drift-diffusion with capture rates from HSE06-corrected PBE levels and PBE couplings predicts that the selenium–gallium defect in 2-micron-thick silicon with a doping level of 1.2e15/cm³ has a log10 of the dark current of -20.0 A/cm².
drift-diffusion with capture rates from HSE06-corrected PBE levels and PBE couplings gives tellurium in a 3-micron silicon layer with a doping density of 5×10^14 cm^-3 a log10 of the dark current of -18.6 A/cm².
drift-diffusion with capture rates from HSE06-corrected PBE levels and PBE couplings predicts that the tellurium–aluminum defect in 3-micron-thick silicon with a doping level of 1.2e15/cm³ has a log10 of the dark current of -21.6 A/cm².